DFT results

## ordered Ga0.5Al0.5As in P3m1, (0001) in-plane biaxial strain of +1.5%, no out-of-plane cell relaxation
r²SCAN results
strain energy per atom: 5.659 meV/atom
avg. in-plane stress (+ = tension): 2.630 GPa

## beta-Ga2Se3, +1.5% isotropic strain within the (010) plane
PBEsol+D3 results
strain energy per atom: 3.093 meV/atom
avg. in-plane stress (+ = tension): 1.311 GPa

## Ba2AgAuSb2 in Pc, -0.5% uniaxial strain along [100]
r²SCAN results
strain energy per atom: 0.136 meV/atom
uniaxial stress σ (positive in tension): -0.277 GPa

## MgZnO2 in R-3m, +1.8% shear strain between [0001] and [11-20]
rigid-ion Morse (force field) results
strain energy per atom: 0.966 meV/atom
τ: 1.853 GPa

## PbTe in P63/mmc, -0.8% uniaxial deformation along [11-20]
r²SCAN results
strain energy per atom: 0.275 meV/atom
uniaxial stress σ (positive in tension): -0.310 GPa

## BaMgOPo in P63mc, +1% isotropic strain within the (0001) plane
r²SCAN results
strain energy per atom: 1.505 meV/atom
avg. in-plane stress (+ = tension): 0.838 GPa

## InGa2BSb3P in Cm, -1% isotropic strain within the (010) plane
PET-OMat-S (machine-learned potential) results
strain energy per atom: 1.904 meV/atom
avg. in-plane stress (+ = tension): -1.111 GPa

## ordered Mg0.5Zn0.5S0.75Te0.25 in R3m, -0.75% isotropic strain within the (0001) plane
PBEsol+D3(BJ) results
strain energy per atom: 0.966 meV/atom
avg. in-plane stress (+ = tension): -0.856 GPa

## Bi4SOSe2Cl4 in Cm, +4.5% uniaxial deformation along [001]
r2SCAN+D3(BJ) results
strain energy per atom: 3.415 meV/atom
uniaxial stress σ (positive in tension): 0.914 GPa

## TiZrSnS6 in Cm, +0.8% biaxial strain in the (001) plane
rVV10 results
strain energy per atom: 0.758 meV/atom
avg. in-plane stress (+ = tension): 0.665 GPa

## Cs2WO2S2 in C2/c, -0.75% isotropic strain within the (001) plane
r2SCAN+rVV10+SOC results
strain energy per atom: 0.467 meV/atom
avg. in-plane stress (+ = tension): -0.354 GPa

## ordered Mg0.5Zn0.5S in P-4m2, (001) in-plane biaxial strain of +2%, no out-of-plane cell relaxation
OFR2 results
strain energy per atom: 6.864 meV/atom
avg. in-plane stress (+ = tension): 2.786 GPa

## SrAg6F8 in R-3, +1.5% uniaxial deformation along [1-100]
PBEsol results
strain energy per atom: 0.151 meV/atom
uniaxial stress σ (positive in tension): 0.210 GPa

## Nb2CrMn in Fm-3m, -1% uniaxial deformation along [001]
PET-OMat-S (machine-learned potential) results
strain energy per atom: 1.322 meV/atom
uniaxial stress σ (positive in tension): -2.874 GPa

## CaYIr2Ga in Imm2, [001], [100] shear strain component = +4.5%
PET-MAD-S 1.6 (machine-learned potential) results
strain energy per atom: 5.192 meV/atom
τ: 1.882 GPa

## InTaO4 in Cmmm, [010], [100] shear strain component = +1.5%
PBEsol results
strain energy per atom: 0.229 meV/atom
τ: 0.399 GPa

## ordered CdS0.25Se0.25Te0.5 in R3m, -1% isotropic strain within the (0001) plane
PET-MAD-S 1.6 (machine-learned potential) results
strain energy per atom: 1.496 meV/atom
avg. in-plane stress (+ = tension): -0.774 GPa

## WPtAg in P4/nmm, -2.4% biaxial strain in the (001) plane
PET-OMat-S (machine-learned potential) results
strain energy per atom: 20.03 meV/atom
avg. in-plane stress (+ = tension): -8.510 GPa

## TiNi2 in Cmcm, +2% uniaxial strain along [010], other dimensions held
PBEsol results
strain energy per atom: 3.865 meV/atom
uniaxial stress σ (positive in tension): 5.089 GPa

## B4PAs2Sb in Pmm2, +1% isotropic strain within the (100) plane
PBEsol results
strain energy per atom: 2.926 meV/atom
avg. in-plane stress (+ = tension): 3.345 GPa

## NaLiTeO4 in I-4, +2.4% uniaxial strain along [110]
PBEsol+D3(BJ) results
strain energy per atom: 0.524 meV/atom
uniaxial stress σ (positive in tension): 0.421 GPa

## ordered Hf0.5Zr0.5S1.5Se0.5 in Pm, +2% uniaxial deformation along [001]
rVV10 results
strain energy per atom: 3.406 meV/atom
uniaxial stress σ (positive in tension): 2.291 GPa

## BaCa4Cd in P4/mmm, -3% isotropic strain within the (001) plane
PET-OMAD-S (machine-learned potential) results
strain energy per atom: 5.749 meV/atom
avg. in-plane stress (+ = tension): -0.821 GPa

## ordered SrGaAlTe0.5S3.5 in Cm, -2.4% uniaxial deformation along [100]
PBEsol results
strain energy per atom: 2.221 meV/atom
uniaxial stress σ (positive in tension): -1.262 GPa